Calculated properties

Task: estimate the r²SCAN+rVV10 result for CF2 adsorbed on F-terminated Si(100)-(2×1) with one F per dimer atom (0.85 intact molecules per nm²) (remark: at best metastable, as a reacted form is lower in r2SCAN+rVV10).
Answer: min. nonbonded d(C···Si), C in adsorbate, Si in surface 3.44 Å and largest change in d(C–F) from the free to the adsorbed molecule -0.012 Å